Calculated properties

With the RPA on formation and cohesion (on r2SCAN's orbitals), we obtain for HfPt4Al in I4/mmm a RPA formation energy of -1.10 eV atom⁻¹ and a RPA cohesive energy of 6.41 eV atom⁻¹.

Calculations on MoMn₂C₂ in Cmcm with r2SCAN yield an E_f of -0.02 eV atom⁻¹.

Calculations on NaMnF₃ in Pnma with r2SCAN+U yield a largest altermagnetic splitting between spin-up and spin-down bands of 0.02 eV, a mean altermagnetic spin-splitting energy ⟨ΔE⟩ of 0.002 eV and an energy gain of the most stable altermagnetic configuration over the lowest non-altermagnetic one of 3.3 meV per magnetic atom.

With r2SCAN+rVV10, we obtain for AlSn₂Se₅F in Cmmm a mass per unit volume of 4.66 g/cm³, a decomposition energy ΔEd (compound minus competing phases) of 312 meV atom⁻¹, a cohesive energy (E_coh) of 3.53 eV atom⁻¹ and a DOS at the Fermi level of 0.33 per eV per atom.

With r2SCAN, we obtain for Co₄Si₃ in Cmcm an E_f of -0.23 eV atom⁻¹.

With r2SCAN, we obtain for Sc3N in R3m a bulk modulus of 89 GPa.

Calculations on (NH₄)₂KSiF₇ in P2₁2₁2₁ with r2SCAN yield an E_f of -1.87 eV atom⁻¹.

With r2SCAN+U, we obtain for Fe₉V₃O₁₆ in P1 (remark: the magnetic order is undecided) a max. atomic moment of 3.71 μ_B, a saturation magnetisation μ_0M_s of 0.81 T and a ferromagnetic stabilization energy relative to the lowest competing magnetic order of -88.4 meV per magnetic atom.

With r2SCAN+U, we obtain for the (111) facet of MnO₂ in Pbcn a surface energy per unit area of 1.55 J/m².

Calculations on Cr₅C₃ in R3̄m with r2SCAN yield a calculated bandgap energy of 0.00 eV.

Calculations on the (202̄1) facet of MnGe in P6₃/mmc with r2SCAN yield a vacuum work function of 4.44 eV.

Calculations on ScNiC₂ in Amm2 with the RPA on formation and cohesion (on r2SCAN's orbitals) yield a RPA formation energy of -0.34 eV atom⁻¹ and a RPA cohesive energy of 5.94 eV atom⁻¹.

Calculations on LaGeNbSe₅ in Pnma with r2SCAN+rVV10 yield an average volume per atom of 24.8 Å³ per atom.

Calculations on Sr₃Co₂O₆ in Cmce (double counting: following, kelvin: 600) with PBEsol+DMFT at 600 K yield a magnetic-ion share of the DOS at whichever edge of that gap has the smaller share of 55 %.

With r2SCAN, we obtain for monoclinic CrS a current spin polarization along the optimal direction of 0.00 %, a largest altermagnetic splitting between spin-up and spin-down bands of 0.00 eV, a mean altermagnetic spin-splitting energy ⟨ΔE⟩ of 0.000 eV and an energy gain of the most stable altermagnetic configuration over the lowest non-altermagnetic one of -114.5 meV per magnetic atom.

Calculations on Ba₂AgAu₆ in C2 with r2SCAN yield a net magnetization of 0.00 μB/atom.